Simulation summary

Calculations on tetragonal Cs₂AgTlCl₅F (I4mm) with LDA (remark: doubtful: it includes the strain energy of another functional's geometry) yield a mixing energy relative to Cs₂AgTlF₆ and Cs₂AgTlCl₆ in the Fm3̄m structure of 17.48 meV per atom.
Calculations on tetragonal Cs₂AgTlCl₂F₄ (I4/mmm) with r²SCANh (remark: doubtful: the cell and its end members may not have kept one structure) yield a mixing energy relative to Cs₂AgTlF₆ and Cs₂AgTlCl₆ in the Fm3̄m structure of 53.80 meV per atom.
With r²SCAN, we obtain for tetragonal Cs₂AgTlCl₄F₂ (I4/mmm) (remark: doubtful: the cell and its end members may not have kept one structure) a mixing energy relative to Cs₂AgTlF₆ and Cs₂AgTlCl₆ in the Fm3̄m structure of 29.09 meV per atom.